Computed values

amorphous InGaZnO4, O atom (bonded to 4 Zn; 2.89 Å from the defect) at an O vacancy (charge 0; the missing O was bonded to 1 Ga and 2 Zn; nearest metals Zn at 1.6 Å, Ga at 1.7 Å, Zn at 1.8 Å, Zn at 2.7 Å and Zn at 3.3 Å) by HSE06 on r2SCAN geometries (remark: such values missed their lab check; a learned potential made the glass) -> ¹⁷O NMR quadrupolar coupling parameter C_Q -1.50 MHz